- Ti substituting for Ru at the Σ9 (221)[1-10] symmetric tilt grain boundary in CsCl-type RuAl, one solute atom per 0.80 nm²: RPBE (remark: not checked against measurements) min E_seg vs. substitutional solute in bulk RuAl (E_seg < 0: segregation favored) -0.89 eV
- Si replacing Al at the coincidence interface of RuAl(110) with O-terminated α-quartz SiO₂(0001), on the highest-compression Al site, 1 solute per 1.26 nm², 10:6 surface-cell ratio, 0° in-plane rotation, SiO₂ under 1.1% and -1% strain: r2SCAN (remark: not checked against measurements; an idealized interface, with no sites tried inside the SiO2; the partner has distorted; may not be fully relaxed; the host has moments that may be an artifact; the interface was relaxed in a higher electronic state) E_seg vs. substitutional solute in bulk RuAl (E_seg < 0: segregation favored) 1.45 eV